{"formula": "the reaction cyclo[CCHCHCHCH]* → CHCHCHCHC* on Ni/Si-terminated NiSi(010) (axes b < a < c)", "xc": "harmonic transition-state theory on rev-vdW-DF2", "remark": "this method missed its lab check on barriers; the surface itself rearranges", "log₁₀ of the backward rate constant kb (s⁻¹) at 300 °C": -2.0}
{"formula": "manganese at the Σ5 (310)[001] symmetric tilt grain boundary in fcc rhodium", "case": "one solute atom per 0.91 nm²", "xc": "r²SCAN", "remark": "not checked against measurements", "segregation energy to the free surface, referenced to a substitutional solute in bulk Rh, without solute migration to another surface site after cleavage (negative favours segregation) [eV]": -0.27}
{"formula": "gaseous BH2Br", "case": "name: bromoborane", "xc": "ωB97X-D3(BJ)", "harmonic wavenumber of normal mode 1 of 6 in order of increasing frequency [cm⁻¹]": 707, "harmonic wavenumber of normal mode 2 of 6 in order of increasing frequency [cm⁻¹]": 823, "harmonic wavenumber of normal mode 3 of 6 in order of increasing frequency [cm⁻¹]": 982, "harmonic wavenumber of normal mode 4 of 6 in order of increasing frequency [cm⁻¹]": 1214, "harmonic wavenumber of normal mode 5 of 6 in order of increasing frequency [cm⁻¹]": 2636, "harmonic wavenumber of normal mode 6 of 6 in order of increasing frequency [cm⁻¹]": 2755}
{"formula": "surface-fluorinated monoclinic HfO₂(1̄11) (F areal density 18.3 nm⁻²)", "case": "one impact of a neutral 25 eV H atom, incident along the normal, aimed at a point 0.1 Å from the highest Hf atom, on a line that passes 0.54 Å from F 1.8 Å above the top and 0.10 Å from Hf at the top, slab at 0 K", "xc": "r2SCAN molecular dynamics", "remark": "one trajectory, not a mean", "highest recoil energy among the slab's fluorine atoms [eV]": 0.73}
{"formula": "clean (100) face of silicon with p(2×2)-ordered buckled dimers", "case": "band of the antisymmetric C-H stretch of CH3 bonded to N (the lower in wavenumber of 2 such; 2 modes per cell) at the reacting site after the step SiMe3(NMe2) → SiMe3* + NMe2*, 1.2 nm² cell", "xc": "r2SCAN+rVV10", "remark": "the product may have lower forms", "intensity-weighted ⟨ν̃_harm⟩ [cm⁻¹]": 2999, "anharmonic wavenumber ν̃_anh (Morse approximation) [cm⁻¹]": 2870, "ω_harm (D in place of H) [cm⁻¹]": 2221}
{"formula": "wurtzite gallium mononitride", "case": "B_Ga-F_N associate, charge 0, C3v symmetry", "xc": "RPBE at r2SCAN's lattice", "bond length r(F–B) in the defect centre [Å]": 1.461}
{"formula": "process SiF₃Cl(g) + e⁻ → SiF₃(g) + Cl⁺(g) + 2e⁻", "xc": "B2GP-PLYP-D3(BJ)//ωB97X-D3(BJ)", "remark": "not checked against measurements", "thermochemical threshold at 0 K [eV]": 17.83}
{"formula": "gas-phase fragmentation of TaCl₅(NH₃)⁺ to Cl⁺ and neutral TaCl₄(NH₃)", "xc": "ωB97M-V//ωB97X-D3(BJ)", "remark": "not checked against measurements", "dissociation energy D_0 [eV]": 6.84}
{"formula": "Si2N2O", "sg": "Cmc21", "case": "N on O's site, charge +1, spin 1, about Cs symmetry, nucleus: N with 3 Si at 1.70 to 1.74 Å, 2.71 Å from the atom with the most spin, mean of 2 alike", "xc": "DD-PBE0 on HSE06 geometries", "remark": "HSE06, which gave the structure, may spread the hole too far", "isotropic part of the nitrogen-14 hyperfine tensor [MHz]": 3.48, "¹⁴N anisotropic hyperfine constant b (A∥ = a + 2b) [MHz]": 1.99, "¹⁴N nuclear quadrupole coupling constant [MHz]": -1.89, "Voronoi atomic spin population ρ [electrons]": 0.068}
{"formula": "N dangling bond bonded to two Si and one Ga, close to the interface of Si₃N₄ on polar GaN faces", "case": "1.4 Å into the amorphous Si3N4 from interface 1, the Ga face, (0001), of GaN against Si3N4, total charge 0, reaction: N• + H2 → N-H + H", "xc": "HSE", "remark": "one path at one site in one model; the dangling bond's spin starts on another atom; not checked against measurements", "forward activation energy [eV]": 0.56, "reverse activation energy [eV]": 0.54, "reaction energy (negative = exothermic) [eV]": 0.02}
{"formula": "the gas-phase dissociation RuH(PF3)2 → RuH(PF3) + PF3", "xc": "ωB97M-V//ωB97X-D3(BJ)", "remark": "not checked against measurements", "bond dissociation energy (BDE) at 0 K [eV]": 1.49}
{"formula": "gas-phase reaction InHI2 → InHI + I", "xc": "r2SCAN-D4//PBE0-D3(BJ)", "remark": "not checked against measurements", "enthalpy of bond dissociation at 298 K [kJ/mol]": 263.4}
{"formula": "gas-phase reaction Ru(dmbd)(CO)3 → Ru(dmbd)(CO)2 + CO", "case": "dmbd: 2,3-dimethylbutadiene", "xc": "a collision-limit estimate on ωB97M(2)//PBE0-D3(BJ)", "remark": "not checked against measurements", "log₁₀ of the upper-bound high-pressure-limit rate coefficient in s⁻¹ at 200 °C": -1.0, "log₁₀ of the upper-bound high-pressure-limit rate coefficient in s⁻¹ at 300 °C": 2.4, "log₁₀ of the upper-bound high-pressure-limit rate coefficient in s⁻¹ at 400 °C": 4.8}
{"formula": "reaction [Hf(OH)₂(H₂O)₆]²⁺ + H₂O₂ ⇌ [Hf(HO₂)(OH)(H₂O)₅]²⁺ + 2 H₂O in aqueous solution", "case": "ligand, in any protonation state: peroxide", "xc": "r2SCAN-D4/SMD//B3LYP-D4 with 12 explicit outer waters", "remark": "not checked against measurements, and ωB97M-V/SMD's mean absolute error on binding constants is 1.8 log units", "log K value for the reaction at 25 °C": 5.2}
{"formula": "gas-phase dissociative electron attachment e⁻ + SeH(NMe2) → SeH⁻ + NMe2", "xc": "ωB97M-V//ωB97X-D3(BJ)", "remark": "not checked against measurements", "thermochemical threshold at 0 K [eV]": -0.10}
{"formula": "GaN (wurtzite), Gd content 4.17% of cation sites", "case": "stress-free, one quasi-random Ga46Gd2N48 cell, single domain", "xc": "r²SCAN", "remark": "not checked against measurements", "e33 [C/m2]": 0.81, "e31 [C/m2]": -0.42, "e15 [C/m2]": -0.30, "effective e31 of a clamped film [C/m2]": -0.65}